Within DFT (r2SCAN), Li3B4C4 (P2/m) is found to have a V/N of 8.3 Å^3/atom.
Ti$_6$Os$_5$Hg (P4/mmm, No. 123) was studied in DFT (r2SCAN), where its V/N equals 15.3 Å^3/atom.